Relaxed structures from a DFT study of these cases:
- bulk tetragonal (P4mm) PbTiO3; stress-free
- bulk CsCl-type CoAl; stress-free
- a shorted capacitor of tetragonal (P4mm) PbTiO3 (001) between Co-ended CoAl(001) electrodes; 16 cation planes thick, ending in TiO2 below and PbO above, CsCl-type CoAl strained to fit the film, abrupt single-domain model

They can include metastable forms, forms that only their symmetry keeps from distorting, and reference structures, such as a clean host or a free molecule. Many lattices were held, and may come from another functional. Learned potentials proposed many of the starting structures, and made any amorphous part.

A periodic stack of film and electrode (6 Al, 8 Co, 24 O, 8 Pb and 8 Ti atoms), relaxed in r2SCAN+rVV10 with its third lattice vector free:
54
Lattice="3.8785 0 0 0 3.8785 0 0 1.9393 43.3991" pbc="T T T"
Pb 0 3.879 0.01
O 0 1.939 1.691
O 1.939 3.879 1.691
Ti 1.939 1.939 1.966
O 1.939 1.939 3.771
Pb 0 3.879 4.115
O 0 1.939 5.789
O 1.939 3.879 5.789
Ti 1.939 1.939 6.059
O 1.939 1.939 7.863
Pb 0 3.879 8.207
O 0 1.939 9.879
O 1.939 3.879 9.879
Ti 1.939 1.939 10.148
O 1.939 1.939 11.952
Pb 0 3.879 12.297
O 0 1.939 13.968
O 1.939 3.879 13.969
Ti 1.939 1.939 14.238
O 1.939 1.939 16.042
Pb 0 3.879 16.389
O 0 1.939 18.061
O 1.939 3.879 18.061
Ti 1.939 1.939 18.331
O 1.939 1.939 20.134
Pb 0 3.879 20.48
O 0 1.939 22.155
O 1.939 3.879 22.155
Ti 1.939 1.939 22.426
O 1.939 1.939 24.229
Pb 0 3.879 24.554
O 0 1.939 26.235
O 1.939 3.879 26.235
Ti 1.939 1.939 26.535
O 1.939 1.939 28.373
Pb 0 3.879 28.417
Co 1.939 1.939 30.455
Co 0 3.879 30.789
Al 0 1.939 32.001
Al 1.939 3.879 32.001
Co 1.939 1.939 33.468
Co 0 3.879 33.496
Al 0 1.939 34.907
Al 1.939 3.879 34.907
Co 1.939 1.939 36.337
Co 0 3.879 36.341
Al 0 1.939 37.795
Al 1.939 3.879 37.795
Co 1.939 1.939 39.16
Co 0 3.879 39.162
O 1.939 1.939 41.004
O 0 3.879 41.008
Ti 1.939 3.879 41.279
O 1.939 3.879 43.084

A periodic stack of film and electrode (6 Al, 8 Co, 24 O, 8 Pb and 8 Ti atoms), relaxed in r2SCAN+rVV10 with its third lattice vector free:
54
Lattice="3.8785 0 0 0 3.8785 0 0 1.9393 42.9821" pbc="T T T"
Pb 0 3.879 0.072
O 0 1.939 1.637
O 1.939 3.879 1.637
Ti 1.939 1.939 1.871
O 1.939 1.939 3.682
Pb 0 3.879 4.079
O 0 1.939 5.727
O 1.939 3.879 5.728
Ti 1.939 1.939 6.01
O 1.939 1.939 7.807
Pb 0 3.879 8.184
O 0 1.939 9.841
O 1.939 3.879 9.841
Ti 1.939 1.939 10.127
O 1.939 1.939 11.923
Pb 0 3.879 12.295
O 0 1.939 13.951
O 1.939 3.879 13.951
Ti 1.939 1.939 14.237
O 1.939 1.939 16.033
Pb 0 3.879 16.406
O 0 1.939 18.061
O 1.939 3.879 18.061
Ti 1.939 1.939 18.347
O 1.939 1.939 20.143
Pb 0 3.879 20.512
O 0 1.939 22.164
O 1.939 3.879 22.164
Ti 1.939 1.939 22.444
O 1.939 1.939 24.245
Pb 0 3.879 24.599
O 0 1.939 26.253
O 1.939 3.879 26.254
Ti 1.939 1.939 26.516
O 1.939 1.939 28.336
Pb 0 3.879 28.649
O 0 1.939 30.284
O 1.939 3.879 30.283
Ti 1.939 1.939 30.502
Co 0 1.939 32.194
Co 1.939 3.879 32.194
Al 0 3.879 33.537
Al 1.939 1.939 33.558
Co 0 1.939 35.001
Co 1.939 3.879 35
Al 1.939 1.939 36.435
Al 0 3.879 36.433
Co 0 1.939 37.855
Co 1.939 3.879 37.854
Al 1.939 1.939 39.32
Al 0 3.879 39.32
Co 0 1.939 40.585
Co 1.939 3.879 40.81
O 1.939 3.879 42.624
